DFT results

* wurtzite GaN (P63mc), Cd on Ga's site next to Si on Ga's site, charge +1, spin 1/2, about C1 symmetry, nucleus: Ga with 4 N at 1.93 to 1.95 Å, 1.95 Å from the atom with the most spin, the lower in isotropic coupling's size of 2 such: r²SCAN on HSE06 geometries (remark: the isotropic part lacks core polarization; in a test radical the isotropic part was over 25% off the all-electron value) isotropic ⁶⁹Ga hyperfine coupling a -72.9 MHz, axial ⁶⁹Ga hyperfine coupling b (A∥ = a + 2b) 1.81 MHz
* zinc-blende GaAs, osmium on the gallium site, charge 0, spin 1/2, about C3v symmetry, nucleus: Ga with 4 As at 2.45 Å, 7.96 Å from the atom with the most spin, mean of 3 alike: r²SCAN on HSE06 geometries (remark: sensitive to the k-mesh; rough, as it's sensitive to the k-mesh; the isotropic part lacks core polarization; in a test radical the isotropic part was over 25% off the all-electron value) isotropic ⁶⁹Ga hyperfine coupling a 34.6 MHz, axial ⁶⁹Ga hyperfine coupling b (A∥ = a + 2b) 1.03 MHz
* beta-Ga₂O₃, lithium-carbon pair (Liᵢ–C_O), charge 0, spin 1/2, on the O site with 4 Ga at a mean 2.01 Å, about C1 symmetry, nucleus: Ga with 5 O at 1.92 to 2.12 Å and 1 C at 2.23 Å, 2.23 Å from the atom with the most spin: r²SCAN on HSE06 geometries (remark: this charge is never the stable one; the isotropic part lacks core polarization; in a test radical the isotropic part was over 25% off the all-electron value) isotropic ⁶⁹Ga hyperfine coupling a 284 MHz, axial ⁶⁹Ga hyperfine coupling b (A∥ = a + 2b) 27.6 MHz
* zinc-blende GaP, zinc-zinc pair (Zn_Ga–Zn_Ga), charge -1, spin 1/2, about C2v symmetry, nucleus: Ga with 4 P at 2.32 to 2.37 Å, 2.32 Å from the atom with the most spin, mean of 2 alike: DD-PBE0 on HSE06 geometries (remark: probably depends on the cell's size; the isotropic part lacks core polarization) isotropic ⁶⁹Ga hyperfine coupling a -29.3 MHz, axial ⁶⁹Ga hyperfine coupling b (A∥ = a + 2b) -0.75 MHz